Simulation summary

1. a single Bi adatom on bare InP(110): r2SCAN+rVV10 (remark: this method missed its lab check on barriers) adatom migration barrier for hopping in the second most favourable direction 1.074 eV